Simulation summary

## gaseous MgCp(NH2)
PBE0-D3(BJ) results
d<sub>min</sub>(Mg-C), central atom to ligand: 2.309 angstrom
longest center-to-ligand Mg-C distance: 2.313 angstrom
central-atom-to-ligand Mg-N distance: 1.889 angstrom
intrinsic atomic orbital partial charge on the central magnesium: 1.70 e
Bader partial charge on the Mg centre: 1.70 e

## gaseous MgCp2(C2H4)
PBE0-D3(BJ) results
d<sub>min</sub>(Mg-C), central atom to ligand: 2.322 angstrom
longest center-to-ligand Mg-C distance: 4.429 angstrom
intrinsic atomic orbital partial charge on the central magnesium: 1.79 e
Bader partial charge on the Mg centre: 1.71 e

## gaseous MgCpBr⁺, doublet, cation of: bromo(cyclopentadienyl)magnesium
ωB97X-D3(BJ) results
minimum center–ligand bond length r(Mg–C): 2.431 angstrom
largest Mg–C separation between centre and ligand: 2.458 angstrom
interatomic distance d(Mg-Br): 2.272 angstrom
Br–Mg–Cp(centroid) angle: 179 deg

## gaseous Mg(vinyl)2⁺, doublet, cation of: divinylmagnesium
ωB97X-D3(BJ) results
minimum center–ligand bond length r(Mg–C): 2.026 angstrom
largest Mg–C separation between centre and ligand: 2.265 angstrom
C–Mg–C valence angle: 176 deg

## gaseous [MgMe2]2
PBE0-D3(BJ) results
d<sub>min</sub>(Mg-C), central atom to ligand: 2.083 angstrom
longest center-to-ligand Mg-C distance: 2.244 angstrom
intrinsic atomic orbital partial charge on the central magnesium: 1.46 e
Bader partial charge on the Mg centre: 1.63 e
distance between the two central atoms: 2.709 angstrom

## gaseous MgCpEt
PBE0-D3(BJ) results
d<sub>min</sub>(Mg-C), central atom to ligand: 2.092 angstrom
longest center-to-ligand Mg-C distance: 2.326 angstrom
intrinsic atomic orbital partial charge on the central magnesium: 1.53 e
Bader partial charge on the Mg centre: 1.60 e

## gaseous MgCp(nPr)
PBE0-D3(BJ) results
d<sub>min</sub>(Mg-C), central atom to ligand: 2.096 angstrom
longest center-to-ligand Mg-C distance: 2.329 angstrom
intrinsic atomic orbital partial charge on the central magnesium: 1.53 e
Bader partial charge on the Mg centre: 1.60 e

## gaseous MgCp2(NH3)
PBE0-D3(BJ) results
d<sub>min</sub>(Mg-C), central atom to ligand: 2.348 angstrom
longest center-to-ligand Mg-C distance: 2.584 angstrom
central-atom-to-ligand Mg-N distance: 2.183 angstrom
intrinsic atomic orbital partial charge on the central magnesium: 1.74 e
Bader partial charge on the Mg centre: 1.73 e